YZnAl$_2$ (Cmcm) | r²SCAN | average partial charge on zinc by Bader partitioning -1.88 e
NpNCl (R-3m) | r2SCAN+rVV10 | occupation n_3p per Cl atom 5.3 | Cl 3p-band center vs. VBM (occupied states) -4.13 eV
YRu2IrB (P4/mmm) | r²SCAN | size of the B NMR quadrupolar coupling C$_Q$ 0.129 MHz | position of the highest-frequency peak in the boron NQR spectrum 0.064 MHz
Ca$_2$NiAu (Amm2) | r²SCAN | size of the Au NMR quadrupolar coupling C$_Q$ 225 MHz | position of the highest-frequency peak in the gold NQR spectrum 121 MHz
γ-Sn$_3$N$_4$, N$_{\mathrm{i}}$, in equilibrium with the host's decomposition products | r2SCAN with HSE06 band edges (remark: further charges may be stable) | defect formation energy of the +3 charge state for E$_F$ at the valence band edge 0.33 eV | defect formation energy of the +2 charge state for E$_F$ at the valence band edge 1.08 eV
pyrochlore Lu$_2$Sn$_2$O$_7$ (110) on a cubic Cu$_3$VS$_4$ (110) substrate | r2SCAN+rVV10 | work of separation per unit area 0.64 J m⁻² | interface dipole Δ -2.62 eV
ScO2 (C2/m) | r²SCAN | polaron mass for electrons 4.0 m₀
TiTaMnCo (P4mm) | r2SCAN + SOC | anisotropy constant K -0.48 MJ/m³ | anisotropy energy E$_{ani}$ -0.16 meV per magnetic atom